First-principles data

a-InGaZnO4 at a low density of 5.24 g/cm³, O atom (neighbours Zn at 1.85 Å (which has 4 O), Zn at 1.96 Å (4 O), In at 2.04 Å (5 O)), defect-free, quenched sample 4, 1 eV broadening, energy scale calibrated to ZnO's measured peak; r2SCAN with a full core hole (remark: not checked against measurements; a learned potential made the glass); cross section at the 1st of 3 maxima in the O K-edge NEXAFS spectrum 0.96 Mb; O K-edge absorption cross section at the 2nd of 3 peaks 0.54 Mb; O K-edge absorption cross section at the 3rd of 3 peaks 0.48 Mb